| Crystal | System | Functional | Remark | Intrinsic coercive field from the path's steepest slope (forward) [MV/cm] | Intrinsic coercive field from the path's steepest slope (backward) [MV/cm] |
|---|---|---|---|---|---|
| Ga-doped wurtzite Al₀.₈₃Sc₀.₁₇N with Ga on 33.3% of cation sites | zero stress, single Al₂₄Ga₁₆Sc₈N₄₈ SQS, homogeneous polarization switching via the nonpolar h-BN-like phase | LDA | the same calculation in r2SCAN+rVV10 missed its lab check; real films switch at far lower fields | 25.0 | 24.9 |
| polar orthorhombic (Pca21) ZrO2 with Y on 6.25% of the cation sites and compensating vacancies on 1.56% of the O sites | (111) film at -1% biaxial strain, one quasi-random Zr30Y2O63 cell, uniform polarization reversal with the polar and spacer layers swapping roles | r2SCAN+rVV10 | this method missed its lab check; real films switch at far lower fields | 7.2 | 5.4 |
| polar orthorhombic (Pca21) ZrO2 with Mg on 3.12% of the cation sites and compensating vacancies on 1.56% of the O sites | (001) film at -1% biaxial strain, one quasi-random Zr31MgO63 cell, uniform polarization reversal with oxygen crossing the cation planes, through Pbcm | r2SCAN+rVV10 | this method missed its lab check; real films switch at far lower fields | 13.8 | 13.8 |
| Lu,Ta-codoped polar orthorhombic Hf₀.₅Zr₀.₅O₂ (Pca2₁) with 12.5% Lu and 12.5% Ta on the cation sites | fully relaxed, one Hf₁₂Zr₁₂Lu₄Ta₄O₆₄ SQS, uniform switching through the tetragonal P4_2/nmc structure | LDA | the same calculation in r2SCAN+rVV10 missed its lab check; real films switch at far lower fields | 13.5 | 13.8 |
| polar o-Hf₀.₅Zr₀.₅O₂ with 6.25% of the cations replaced by Sr and 3.12% of the O sites left vacant as compensation | at zero stress, one Hf₁₅Zr₁₅Sr₂O₆₂ SQS realization, spatially uniform switching, roles of polar and spacer layers exchanged | PBEsol | the same calculation in r2SCAN+rVV10 missed its lab check; real films switch at far lower fields | 5.7 | 1.5 |
| polar Pca2₁ phase of ZrO₂ with 6.25 cat.% Ce | (111) layer under equibiaxial strain of -2%, one Zr₃₀Ce₂O₆₄ special quasi-random cell, domain-wall-free switching with interchange of spacer and polar sublayers | r2SCAN | the same calculation in r2SCAN+rVV10 missed its lab check; real films switch at far lower fields | 5.7 | 5.7 |
| polar o-ZrO₂ with 6.25% of the cations replaced by Yb and 1.56% of the O sites left vacant as compensation | fully relaxed, one Zr₃₀Yb₂O₆₃ SQS, uniform switching through the tetragonal P4_2/nmc structure | r2SCAN+rVV10 | this method missed its lab check; real films switch at far lower fields | 7.6 | 6.4 |
| polar o-ZrO₂ with 6.25% of the cations replaced by Cr and 1.56% of the O sites left vacant as compensation | zero stress, single Zr₃₀Cr₂O₆₃ SQS, homogeneous polarization switching via Pbcm, O ions crossing the cation planes | r2SCAN+rVV10 | this method missed its lab check; real films switch at far lower fields | 17.5 | 16.7 |
| Y,Ti-codoped polar orthorhombic (Pca2_1) HfO₂ with Y on 6.25% and Ti on 3.12% of the cation sites and compensating vacancies on 1.56% of the O sites | zero stress, single Hf₂₉Y₂TiO₆₃ SQS, homogeneous polarization switching via Pbcm, O ions crossing the cation planes | r2SCAN+rVV10 | this method missed its lab check; real films switch at far lower fields | 16.9 | 18.2 |
| Ga-doped wurtzite Al₀.₆₇Sc₀.₃₃N with Ga on 16.7% of cation sites | (0001) epitaxial film, biaxial strain of -3%, alloy modelled by one Al₂₄Sc₁₆Ga₈N₄₈ SQS, spatially uniform P reversal passing through hexagonal BN-like layers | PBEsol | the same calculation in r2SCAN+rVV10 missed its lab check; real films switch at far lower fields | 33.9 | 34.4 |
| Si-doped polar orthorhombic (Pca2_1) HfO₂ with Si on 3.12% of the cation sites and uncompensated vacancies on 3.12% of the O sites | zero stress, single Hf₃₁SiO₆₂ SQS, homogeneous polarization switching via Pbcm, O ions crossing the cation planes | LDA | the same calculation in r2SCAN+rVV10 missed its lab check; real films switch at far lower fields | 17.7 | 17.9 |
| wurtzite AlN with B on 16.7% of the cation sites | (0001) film at +2% biaxial strain, one quasi-random Al40B8N48 cell, uniform polarization reversal through the layered hexagonal structure | r2SCAN+rVV10 | this method missed its lab check; real films switch at far lower fields | 31.9 | 31.7 |
| Gd,Ta-codoped polar orthorhombic HfO₂ (Pca2₁) with 3.12% Gd and 3.12% Ta on the cation sites | at zero stress, one Hf₃₀GdTaO₆₄ SQS realization, spatially uniform switching, roles of polar and spacer layers exchanged | PBEsol | the same calculation in r2SCAN+rVV10 missed its lab check; another path to the same state is lower; real films switch at far lower fields | 15.1 | 15.7 |
| wurtzite Al0.67Sc0.33N with Ca on 2.08% of the cation sites and O on 2.08% of the anion sites | stress-free, one quasi-random Al31Sc16CaN47O cell, uniform polarization reversal through the layered hexagonal structure | LDA | the same calculation in r2SCAN+rVV10 missed its lab check; real films switch at far lower fields | 8.1 | 8.3 |
| Sc,F-codoped polar orthorhombic ZrO₂ (Pca2₁) with Sc on 12.5% of cation sites and F on 6.25% of anion sites | zero stress, single Zr₂₈Sc₄O₆₀F₄ SQS, homogeneous polarization switching via Pbcm, O ions crossing the cation planes | r2SCAN | the same calculation in r2SCAN+rVV10 missed its lab check; real films switch at far lower fields | 13.5 | 13.5 |
| In-doped wurtzite GaN with In on 33.3% of cation sites | (0001) epitaxial film, biaxial strain of +3%, alloy modelled by one Ga₃₂In₁₆N₄₈ SQS, spatially uniform P reversal passing through hexagonal BN-like layers | r2SCAN | the same calculation in r2SCAN+rVV10 missed its lab check; real films switch at far lower fields | 30.5 | 30.8 |
| Gd-doped wurtzite GaN with Gd on 16.7% of cation sites | (0001) epitaxial film, biaxial strain of 0%, alloy modelled by one Ga₄₀Gd₈N₄₈ SQS, spatially uniform P reversal passing through hexagonal BN-like layers | LDA | the same calculation in r2SCAN+rVV10 missed its lab check; real films switch at far lower fields | 38.0 | 37.8 |
| polar o-Hf₀.₅Zr₀.₅O₂ with 3.12% of the cations replaced by Mn and 1.56% of the O sites left vacant as compensation | zero stress, single Zr₁₆Hf₁₅MnO₆₃ SQS, homogeneous polarization switching via Pbcm, O ions crossing the cation planes | r2SCAN+rVV10 | this method missed its lab check; real films switch at far lower fields | 15.6 | 15.6 |
| polar orthorhombic (Pca21) Hf0.5Zr0.5O2 with La on 6.25% of the cation sites, Si on 3.12% of the cation sites and compensating vacancies on 1.56% of the O sites | stress-free, one quasi-random Zr15Hf14La2SiO63 cell, uniform polarization reversal with the polar and spacer layers swapping roles | r2SCAN+rVV10 | this method missed its lab check; includes an atom's hop to another site; real films switch at far lower fields | 15.7 | 13.8 |
| polar o-HfO₂ with 3.12% of the cations replaced by Ca and 1.56% of the O sites left vacant as compensation | (111) film with ε_xx = ε_yy = -1% in the film plane, one Hf₃₁CaO₆₃ SQS supercell, all polar units switched together via the tetragonal phase | PBEsol | the same calculation in r2SCAN+rVV10 missed its lab check; real films switch at far lower fields | 14.3 | 12.0 |
| cation-deficient wurtzite GaN with 4.17% of cation sites vacant to compensate Si on 12.5% of cation sites | zero stress, single Ga₄₀Si₆N₄₈ SQS, homogeneous polarization switching via the nonpolar h-BN-like phase | r2SCAN | the same calculation in r2SCAN+rVV10 missed its lab check; real films switch at far lower fields | 39.1 | 37.9 |
| polar orthorhombic (Pca21) HfO2 with Zr on 50% of the cation sites, with the dopants filling adjacent cation planes in turn, normal to the polar phase's a axis | stress-free, Hf16Zr16O64 cell, uniform polarization reversal with the polar and spacer layers swapping roles | LDA | the same calculation in r2SCAN+rVV10 missed its lab check; another path to the same state is lower; real films switch at far lower fields | 21.8 | 22.1 |
| Ga,Sc-codoped polar orthorhombic (Pca2_1) Hf₀.₅Zr₀.₅O₂ with Ga on 6.25% and Sc on 6.25% of the cation sites and compensating vacancies on 3.12% of the O sites | fully relaxed, one Hf₁₄Zr₁₄Ga₂Sc₂O₆₂ SQS, uniform switching through the tetragonal P4_2/nmc structure | r2SCAN+rVV10 | this method missed its lab check; a more distorted form of the stress-free polar phase is lower; includes an atom's hop to another site; real films switch at far lower fields | 14.4 | 11.4 |
| polar o-Hf₀.₅Zr₀.₅O₂ with 6.25% of the cations replaced by Sb and 1.56% of the O sites left vacant as compensation | fully relaxed, one Hf₁₅Zr₁₅Sb₂O₆₃ SQS, uniform switching through the tetragonal P4_2/nmc structure | r2SCAN | the same calculation in r2SCAN+rVV10 missed its lab check; the tetragonal structure is distorted; real films switch at far lower fields | 19.5 | 6.7 |
| polar o-Hf₀.₅Zr₀.₅O₂ with 6.25% of the cations replaced by Sc and 1.56% of the O sites left vacant as compensation | biaxially strained (+3%) (001) film, single Hf₁₅Zr₁₅Sc₂O₆₃ SQS, coherent polarization reversal, O-crossing path through Pbcm (cation planes traversed) | PBEsol | the same calculation in r2SCAN+rVV10 missed its lab check; real films switch at far lower fields | 16.0 | 15.7 |
| polar o-ZrO₂ with 6.25% of the cations replaced by Er and 1.56% of the O sites left vacant as compensation | zero stress, single Zr₃₀Er₂O₆₃ SQS, homogeneous polarization switching via Pbcm, O ions crossing the cation planes | r2SCAN | the same calculation in r2SCAN+rVV10 missed its lab check; real films switch at far lower fields | 16.1 | 15.0 |
| polar orthorhombic (Pca21) ZrO2 with Si on 3.12% of the cation sites | stress-free, one quasi-random Zr31SiO64 cell, uniform polarization reversal through the tetragonal structure | PBEsol | the same calculation in r2SCAN+rVV10 missed its lab check; real films switch at far lower fields | 7.3 | 7.2 |
| Gd-doped wurtzite Al₀.₆₇Sc₀.₃₃N with Gd on 2.08% of cation sites | zero stress, single Al₃₁Sc₁₆GdN₄₈ SQS, homogeneous polarization switching via the nonpolar h-BN-like phase | r2SCAN | the same calculation in r2SCAN+rVV10 missed its lab check; real films switch at far lower fields | 13.9 | 14.3 |
| polar orthorhombic (Pca21) HfO2 with Zr on 50% of the cation sites | stress-free, one quasi-random Hf16Zr16O64 cell, uniform polarization reversal with oxygen crossing the cation planes, through Pbcm | r2SCAN | the same calculation in r2SCAN+rVV10 missed its lab check; real films switch at far lower fields | 16.5 | 16.5 |
| Hf₀.₅Zr₀.₅O₂ in space group Pca2₁ (No. 29) | (001) film with ε_xx = ε_yy = -3% in the film plane, one Hf₁₆Zr₁₆O₆₄ SQS supercell, all polar units switched together via the tetragonal phase | r2SCAN | the same calculation in r2SCAN+rVV10 missed its lab check; real films switch at far lower fields | 16.7 | 16.5 |
| La,Sc-codoped polar orthorhombic (Pca2_1) HfO₂ with La on 6.25% and Sc on 6.25% of the cation sites and compensating vacancies on 3.12% of the O sites | fully relaxed, one Hf₂₈La₂Sc₂O₆₂ SQS, uniform switching through the tetragonal P4_2/nmc structure | PBEsol | the same calculation in r2SCAN+rVV10 missed its lab check; the tetragonal structure is no minimum here, so the path may pass by others; real films switch at far lower fields | 12.4 | 9.4 |
| polar Pca2₁ phase of ZrO₂ with 3.12 cat.% C | zero stress, single Zr₃₁CO₆₄ SQS, homogeneous polarization switching via Pbcm, O ions crossing the cation planes | r2SCAN+rVV10 | this method missed its lab check; real films switch at far lower fields | 20.8 | 30.8 |